{"formula": "ordered Mg0.5Hg0.5Te", "sg": "R3m", "xc": "r²SCAN+rVV10", "density [g/cc]": 5.86, "decomposition energy ΔE_d (compound minus competing phases) [meV/atom]": 11, "cohesive energy E_c [eV per atom]": 2.48}
{"formula": "FeMo20Si42", "sg": "Immm", "xc": "r²SCAN", "largest site-resolved magnetic moment [Bohr magnetons]": 1.93, "magnetisation μ_0M [T]": 0.00, "absolute DOS spin polarization at E_F [%]": 0.00, "energy gain of the FM state over the most stable alternative spin configuration [meV per magnetic atom]": -13}
{"formula": "stannic oxide", "sg": "Pnma", "xc": "r²SCAN", "hole self-trapping energy [eV]": 0.56, "self-trapped hole (STH) level above E_v [eV]": 1.64}
{"formula": "HgBe3I6", "sg": "R-3", "case": "(02-21) surface", "xc": "r²SCAN+rVV10", "surface formation energy [J/m^2]": 0.20}
{"formula": "SnCa4As4", "sg": "P-43n", "xc": "HSE", "theoretical band gap [eV]": 1.28}
{"formula": "NbZrSi", "sg": "I4/mmm", "xc": "r²SCAN", "bulk elastic modulus [GPa]": 156}
{"formula": "SrMn4P6O24", "sg": "C2", "xc": "r²SCAN+U", "theoretical band gap [eV]": 1.21}
{"formula": "Cd2Ti3B4", "sg": "P-3m1", "case": "(0001)-oriented surface", "xc": "r²SCAN", "surface formation energy [J/m^2]": 0.92}
{"formula": "Mg10VO12", "sg": "C2", "xc": "r²SCAN+U", "density [g/cc]": 3.67, "decomposition energy ΔE_d (compound minus competing phases) [meV/atom]": 40}
{"formula": "ZnCd2S3", "sg": "Cmc2_1", "xc": "HSE", "theoretical E_g (direct) [eV]": 2.54, "bandgap calculated with spin–orbit coupling (SOC) [eV]": 2.52}
{"formula": "TiHf3PoTe", "sg": "P4mm", "xc": "LDA", "theoretical band gap [eV]": 0.00}
{"formula": "rock-salt yttrium monosulfide", "case": "(1 0 0)-oriented surface", "xc": "r²SCAN+rVV10", "surface formation energy [J/m^2]": 0.83}
{"formula": "NaTaN2", "sg": "P-62m", "xc": "HSE", "theoretical band gap [eV]": 3.53}
{"formula": "Zn4Ca3", "sg": "Immm", "case": "(0 0 1)-oriented surface", "xc": "r²SCAN", "remark": "on (001), next to Ca and Zn", "r²SCAN barrier height ΔE‡ for dissociating adsorbed N2 [eV]": 1.21, "DFT-r2SCAN reaction barrier for N2 dissociation starting from the free molecule and clean surface [eV]": 0.72, "r2SCAN energy of N2 fragments coadsorbed on neighboring sites [eV]": -0.75, "DFT-r2SCAN transition-state energy for bond cleavage in N2 [eV]": 0.72}
{"formula": "Os3CoSi4", "sg": "Im-3m", "case": "(3 2 1)-oriented surface", "xc": "r²SCAN", "surface formation energy [J/m^2]": 1.68}
{"formula": "W2ZnLa5SrO13Cl5", "sg": "P-1", "xc": "r²SCAN+rVV10", "net magnetization [μB/atom]": 0.00}